First-principles data

A Zn atom (bonded to 4 O at 1.97 to 1.99 Å) in amorphous InGaZnO4 (cooled at 3 K/ps) (defect-free, quenched sample 1) was studied in r2SCAN with semicore states (remark: such values missed their lab check; a learned potential made the glass), where its C_Q(⁶⁷Zn) equals -17.8 MHz.
NH$_2$NH on CH$_2$CHCH$_2$-precovered Rh(111) (2.0 CH$_2$CHCH$_2$/nm²) (supercell area of 1.01 nm²) was studied in rev-vdW-DF2, where its shortest N-Rh distance (adsorbate N, surface Rh) equals 2.08 Å, its N–H bond length in the adsorbate equals 1.03 Å and its d(N–N) in the adsorbate equals 1.45 Å.
Within r2SCAN + Boltzmann transport with a constant mean free path, Li$_2$Ta$_3$N$_5$ (lithium tantalum nitride) in C2/m, monoclinic (relaxed using the r2SCAN functional, b the shortest axis and a the longest) (remark: this method missed its lab check; so anisotropic that a polycrystal's value can lie far from the mean) is found to have an ordinary R$_H$ at 295 K (low-field limit, directional average, negative if electron-like) of -4.49 ×10⁻¹⁰ m³/C.
Within r2SCAN+rVV10, GaMe3 adsorbed on Si(100)-(2×1), with one F on each dimer atom (molecularly adsorbed at 0.85 per nm²) (remark: at best metastable, as a reacted form is lower in r2SCAN+rVV10) is found to have a surface distortion energy of 0.12 eV, an E(adsorbate in adsorbed geometry) − E(relaxed free adsorbate) of 0.01 eV, an interaction energy between the deformed adsorbate and the deformed surface of -0.61 eV and a dispersion component of the adsorption energy from the nonlocal correlation functional of -0.36 eV.
An N atom (bonded to 1 Si at 1.84 Å, 1 Al at 1.91 Å and 2 Ga at 1.98 to 2.06 Å; 5.1 Å from the defect's centre; 0.7 Å into the Al0.25Ga0.75N from the interface at the N face (000-1) of Al0.25Ga0.75N) at an N vacancy (charge +2; spin moment 1 μB; 1.8 Å into the amorphous Si3N4 from the interface at the N face (000-1) of Al0.25Ga0.75N) in a stack of Si3N4 on the polar faces of Al0.25Ga0.75N was studied in r2SCAN ΔSCF on HSE06 geometries (remark: atoms' shifts narrowly missed their lab check; one small model of the interface; the mean of any spin-split line; not converged with the cell's size), where its ΔBE(N 1s) vs. the interior average of defect-free Al$_{0.25}$Ga$_{0.75}$N equals 1.24 eV.
Within rev-vdW-DF2, an ordered monolayer of the phosphonic acid C18H39O3P (R-PO(OH)2 → RPO3H* + H*, R = octadecyl, H* on a surface anion) on bare anatase TiO2(101) (5.17 molecules per nm², 2 per cell) (remark: not checked against measurements; protons moved, so the layer isn't quite the equation's product) is found to have an average reaction energy per adsorbate (uncoated surface and gas as reference, negative = favourable) of -3.35 eV and a grafting energy per unit area from the vapour onto the ungrafted surface (negative = favourable) of -17.3 eV/nm².
Interstitial O in beta-trisilicon tetranitride in P6$_3$/m, hexagonal (total magnetic moment 1 μB for q = +1 and 0 μB for q = 0, metastable configuration at q = 0) was studied in DFT (r2SCAN) (remark: such energies were too low in their lab check), where its vertical photoluminescence energy for electron capture at charge +1 equals 3.78 eV and its Franck-Condon photoionization energy for hole release from charge +1 equals 1.21 eV.
a slab model of the tetragonal HfO$_2$ (101) surface (P42/nmc, free-standing, 6 cation layers) (bare slab, Sc-doped in the central layers, 2 Hf replaced and 1 O removed per 45 Å² cell, indexed to a 3.6 × 3.6 × 5.2 Å cell) was studied in r2SCAN+rVV10 (remark: not checked against measurements; includes the doped film's leaving its phase), where its average effective coordination number of Sc equals 6.55, its mean Sc bond distance equals 2.157 Å, its avg. Sc partial charge (Bader) equals 2.13 e, its Sc–Sc NN distance equals 4.97 Å, its smallest separation between scandium and a vacant oxygen site equals 2.26 Å and its average change in the vectors between bonded atoms far from any dopant equals 0.52 Å.
4-atom nickel cluster on the (0001) surface of cobalt (before reaction with the surface) was studied in r2SCAN+rVV10 (remark: this method missed its lab check), where its energy of the heaped or upright form less the flat-lying form equals 1.22 eV.
An Os substitutional on Si in α-quartz silicon(IV) oxide (ground-state configuration in each charge state) was studied in hybrid DFT (HSE06) (remark: the spin is unsure; the supercell may bias an open shell's anisotropy; not checked against measurements), where its (0/-1) charge transition level above the VBM at -1.5% hydrostatic volume change equals 4.629 eV, its (0/-1) charge transition level above the VBM at +1.5% hydrostatic volume change equals 4.593 eV, its Fermi level above E$_V$ at which the stable charge state changes between 0 and -1, with -2% biaxial strain in the (001) plane equals 4.603 eV, its Fermi level above E$_V$ at which the stable charge state changes between 0 and -1, with +2% biaxial strain in the (001) plane equals 4.647 eV, its thermodynamic transition level (0/-1) relative to the valence band maximum, uniaxial stress along [100] giving -1% strain, energetically preferred orientation equals 4.601 eV and its thermodynamic transition level (0/-1) relative to the valence band maximum, uniaxial stress along [100] giving +1% strain, energetically preferred orientation equals 4.545 eV.
rutile TiO2 with 1 W for Ti and 2 N for O in 8 formula units (lowest arrangement found, stress-free, space group Cm, the ideal rutile cell's axes a ≤ b) was studied in DFT-PBEsol (remark: not checked against measurements; undoped rutile TiO2 comes out much too soft; includes local shifts around the defects), where its average polar displacement of Ti along a equals 0.024 Å, its polar displacement parallel to b averaged over titanium sites equals 0.024 Å and its site-averaged Ti polar displacement δ$_c$ equals 0.076 Å.
Within transition-state theory on rev-vdW-DF2//r2SCAN+rVV10 (no better than guessing on published processes), the initial uptake of GeCl4 with no inhibitor on bare Si0.5Ge0.5(100), with buckled dimers (p(2×2)) versus amorphous SiO2 with 4.1 OH per nm² (precursor partial pressure 10 Pa) (remark: this method missed its lab check on sticking probabilities; first steps on ideal surfaces, not a film's selectivity; one patch of a glass that a learned potential made; the reference surface relaxed to a lower form; the slab has a lower form; this approach missed its lab check on selectivity; uptake on SiO2 may be too high) is found to have a log10 of the uptake rate on bare SiGe over that on SiO2 (400 °C) of 5.7, a log10 of the uptake rate on bare SiGe over that on SiO2 (500 °C) of 5.1 and a log10 of the uptake rate on bare SiGe over that on SiO2 (600 °C) of 4.6.
Within rev-vdW-DF2, the reaction of adsorbed RuCl₄ with adsorbed AlH₃ to form adsorbed AlH₃Cl and RuCl₃ on Ru(0001) (remark: this method puts whole depositions too far uphill) is found to have an energy change of the surface reaction, each species adsorbed on its own of -0.38 eV.
the reaction AlH(N(CH3)2)* → AlH* + N(CH3)2* on Al-terminated θ-CuAl2(001) was studied in rev-vdW-DF2 (remark: the surface itself rearranges), where its Al-N bond length in the transition state (breaking bond) equals 3.23 Å, its ν‡ (magnitude of the imaginary frequency, fixed slab) equals 96 cm-1, its net adsorbate charge at the transition state from Bader analysis equals -0.34 e and its E$_{ZPE}$(TS) − E$_{ZPE}$(IS) equals -0.06 eV.
the gas-phase oxidative addition W(CO)5 + SiH4 → WH(SiH3)(CO)5 was studied in ωB97X-D3(BJ) (remark: the bond is only partly broken in the product), where its Si–H distance in the product (broken bond) equals 1.66 Å, its Si-H Mayer BO (cleaved bond, product) equals 0.47, its length of the new tungsten–silicon bond in the reaction product equals 2.68 Å, its Mayer bond order of the product's new tungsten–silicon bond equals 0.50, its length of the new tungsten–hydrogen bond in the reaction product equals 1.81 Å and its Mayer bond order of the product's new tungsten–hydrogen bond equals 0.42.
An O atom (bonded to 1 In and 3 Zn; 3.93 Å from the defect) at an O vacancy holding two H (charge 0; as two H on metals; the missing O was bonded to 2 Ga and 1 Zn; nearest metals Zn at 1.9 Å, Ga at 1.9 Å, Ga at 2.1 Å, Ga at 3.0 Å and Ga at 3.1 Å) in non-crystalline In–Ga–Zn oxide with [In]:[Ga]:[Zn] = 1:1:4 was studied in DFT (r2SCAN) (remark: such values missed their lab check; a learned potential made the glass; includes a lasting rearrangement of the glass), where its ¹⁷O QCC (C_Q) equals 3.12 MHz and its EFG asymmetry parameter η equals 0.32.